DFT (r2SCAN) run on a-InGaZnO₄ obtained at a quenching rate of 270 K ps⁻¹, In atom (with a share of the trapped electrons; neighbours O at 2.17, 2.23, 2.35 and 2.37 Å; nearest metal Ga at 2.71 Å; 1.99 Å from the defect) at an O vacancy (charge 0; the missing O was bonded to 1 In and 2 Ga; nearest metals Ga at 1.7 Å, In at 2.0 Å, Ga at 2.1 Å, Ga at 3.0 Å and Zn at 3.3 Å) (remark: a learned potential made the glass) finished: change in s-orbital occupation in the atomic sphere relative to the same atom in the defect-free structure = 0.14
DFT (r2SCAN) run on amorphous In-Ga-Zn-O (In:Ga:Zn = 1:2:1), Ga atom (with a share of the trapped electrons; neighbours O at 1.85, 1.87 and 1.95 Å; nearest metal In at 2.56 Å; 1.63 Å from the defect) at an O vacancy (charge 0; the missing O was bonded to 1 In, 2 Ga and 1 Zn; nearest metals Ga at 1.6 Å, In at 1.7 Å, Ga at 2.1 Å, Zn at 2.5 Å and Zn at 3.6 Å) (remark: a learned potential made the glass) finished: change in s-orbital occupation in the atomic sphere relative to the same atom in the defect-free structure = 0.09
DFT (r2SCAN) run on Ga₂O₃ in the amorphous phase, Ga atom (with a share of the trapped electrons; neighbours O at 1.96, 1.97, 1.98 and 2.17 Å; nearest metal Ga at 2.52 Å; 1.72 Å from the defect) at an O vacancy (charge 0; the missing O was bonded to 3 Ga; nearest metals Ga at 1.3 Å, Ga at 1.7 Å, Ga at 2.4 Å, Ga at 3.3 Å and Ga at 3.7 Å) (remark: a learned potential made the glass) finished: change in s-orbital occupation in the atomic sphere relative to the same atom in the defect-free structure = 0.09
DFT (r2SCAN) run on amorphous In-Ga-Zn oxide (In:Ga:Zn = 4:2:3), In atom (with a share of the trapped electrons; neighbours O at 2.13, 2.13, 2.22 and 2.31 Å; nearest metal Ga at 2.57 Å; 3.84 Å from the defect) at interstitial H (charge -1; as a hydroxyl; nearest metals Zn at 2.4 Å, Zn at 2.6 Å, Ga at 2.7 Å, In at 2.8 Å and In at 2.8 Å) (remark: a learned potential made the glass; metals trap two of the electrons, and in HSE06 such forms are almost never as stable as charge +1) finished: change in s-orbital occupation in the atomic sphere relative to the same atom in the defect-free structure = 0.14
DFT (r2SCAN) run on amorphous ternary oxide containing indium and zinc in a mole ratio of 1 to 3, In atom (with a share of the trapped electrons; neighbours O at 2.17, 2.22, 2.26 and 2.49 Å; nearest metal Zn at 3.07 Å; 3.99 Å from the defect) at interstitial H (charge -1; as a hydroxyl; nearest metals Zn at 2.2 Å, In at 2.4 Å, Zn at 2.5 Å, In at 2.6 Å and Zn at 2.6 Å) (remark: a learned potential made the glass; it may ionize in a larger cell; metals trap two of the electrons, and in HSE06 such forms are almost never as stable as charge +1; includes a lasting rearrangement of the glass) finished: change in s-orbital occupation in the atomic sphere relative to the same atom in the defect-free structure = 0.21
DFT (r2SCAN) run on In₂O₃ in the amorphous phase, In atom (with a share of the trapped electrons; neighbours O at 2.09, 2.14, 2.14 and 2.47 Å; nearest metal In at 3.04 Å; 4.18 Å from the defect) at interstitial H (charge -1; as a hydroxyl; nearest metals In at 2.3 Å, In at 2.6 Å, In at 2.7 Å, In at 2.8 Å and In at 3.0 Å) (remark: a learned potential made the glass; it may ionize in a larger cell; metals trap two of the electrons, and in HSE06 such forms are almost never as stable as charge +1; includes a lasting rearrangement of the glass) finished: change in s-orbital occupation in the atomic sphere relative to the same atom in the defect-free structure = 0.11
DFT (r2SCAN) run on amorphous ternary oxide containing gallium and zinc in a mole ratio of 2 to 1, Ga atom (with a share of the trapped electrons; neighbours O at 1.87, 1.87 and 1.98 Å; nearest metal Ga at 2.60 Å; 1.51 Å from the defect) at an O vacancy (charge 0; the missing O was bonded to 2 Ga and 1 Zn; nearest metals Ga at 1.5 Å, Ga at 1.7 Å, Zn at 2.2 Å, Ga at 3.2 Å and Ga at 3.3 Å) (remark: a learned potential made the glass) finished: change in s-orbital occupation in the atomic sphere relative to the same atom in the defect-free structure = 0.08
DFT (r2SCAN) run on amorphous In-Ga-Zn-O (In:Ga:Zn = 4:1:1), In atom (with a share of the trapped electrons; neighbours O at 2.06, 2.20, 2.25 and 2.38 Å; nearest metal In at 2.92 Å; 1.62 Å from the defect) at an O vacancy holding one H (charge -1; as H on metal; the missing O was bonded to 3 In and 1 Ga; nearest metals In at 1.6 Å, In at 1.7 Å, In at 2.5 Å, In at 3.3 Å and In at 3.4 Å) (remark: a learned potential made the glass; it may ionize in a larger cell; metals trap two of the electrons, and in HSE06 such forms are almost never as stable as charge +1) finished: change in s-orbital occupation in the atomic sphere relative to the same atom in the defect-free structure = 0.07